First-principles data

AsLaPd (P63/mmc); r²SCAN; La RMS displacement per axis at 0 K: 0.037 Å; Pd RMS displacement per axis at 0 K: 0.042 Å; As RMS displacement per axis at 0 K: 0.043 Å
Cu2SSe3SiZn (Cm); r²SCAN; Cu RMS displacement per axis at 0 K: 0.053 Å; Zn RMS displacement per axis at 0 K: 0.049 Å; Si RMS displacement per axis at 0 K: 0.048 Å; Se RMS displacement per axis at 0 K: 0.041 Å; S RMS displacement per axis at 0 K: 0.050 Å
manganese dihydrogen diphosphate (C2/c); r²SCAN+U; Mn RMS displacement per axis at 0 K: 0.046 Å; H RMS displacement per axis at 0 K: 0.124 Å; P RMS displacement per axis at 0 K: 0.043 Å; O RMS displacement per axis at 0 K: 0.062 Å
β-FeSe (P4/nmm); r²SCAN+rVV10; Fe RMS displacement per axis at 0 K: 0.047 Å; Se RMS displacement per axis at 0 K: 0.044 Å
BKMgO3 (P213); r²SCAN; K RMS displacement per axis at 0 K: 0.059 Å; Mg RMS displacement per axis at 0 K: 0.053 Å; B RMS displacement per axis at 0 K: 0.055 Å; O RMS displacement per axis at 0 K: 0.062 Å
anatase titania (I41/amd); r²SCAN; Ti RMS displacement per axis at 0 K: 0.041 Å; O RMS displacement per axis at 0 K: 0.057 Å
AgBa2O4Sc (P4/mmm); r²SCAN; Ag RMS displacement per axis at 0 K: 0.042 Å; Ba RMS displacement per axis at 0 K: 0.037 Å; Sc RMS displacement per axis at 0 K: 0.041 Å; O RMS displacement per axis at 0 K: 0.065 Å
Cs2FeO4 (Pnma); r²SCAN+U; Cs RMS displacement per axis at 0 K: 0.048 Å; Fe RMS displacement per axis at 0 K: 0.046 Å; O RMS displacement per axis at 0 K: 0.076 Å
Ni2Sc3Si3 (Cmcm); r²SCAN; Sc RMS displacement per axis at 0 K: 0.044 Å; Ni RMS displacement per axis at 0 K: 0.043 Å; Si RMS displacement per axis at 0 K: 0.048 Å
CoCrPt2 (P4/mmm); r²SCAN; Cr RMS displacement per axis at 0 K: 0.040 Å; Co RMS displacement per axis at 0 K: 0.040 Å; Pt RMS displacement per axis at 0 K: 0.028 Å
GeMnTe4Tl2 (I-42m); r²SCAN+rVV10; Tl RMS displacement per axis at 0 K: 0.051 Å; Mn RMS displacement per axis at 0 K: 0.056 Å; Ge RMS displacement per axis at 0 K: 0.045 Å; Te RMS displacement per axis at 0 K: 0.044 Å
Ag2BeGeO4 (I-4); r²SCAN; Ag RMS displacement per axis at 0 K: 0.048 Å; Be RMS displacement per axis at 0 K: 0.060 Å; Ge RMS displacement per axis at 0 K: 0.036 Å; O RMS displacement per axis at 0 K: 0.058 Å
As2BaO8Zn2 (R-3); r²SCAN; Ba RMS displacement per axis at 0 K: 0.042 Å; Zn RMS displacement per axis at 0 K: 0.043 Å; As RMS displacement per axis at 0 K: 0.035 Å; O RMS displacement per axis at 0 K: 0.059 Å
Pb2Ti4O9F2 (C2/m); r²SCAN; Pb RMS displacement per axis at 0 K: 0.038 Å; Ti RMS displacement per axis at 0 K: 0.039 Å; O RMS displacement per axis at 0 K: 0.058 Å; F RMS displacement per axis at 0 K: 0.064 Å
In8IrYb2 (P4/mmm); r²SCAN; Yb RMS displacement per axis at 0 K: 0.035 Å; Ir RMS displacement per axis at 0 K: 0.032 Å; In RMS displacement per axis at 0 K: 0.041 Å
AlFeIn2O6 (R3); r²SCAN+U; Fe RMS displacement per axis at 0 K: 0.038 Å; In RMS displacement per axis at 0 K: 0.032 Å; Al RMS displacement per axis at 0 K: 0.043 Å; O RMS displacement per axis at 0 K: 0.052 Å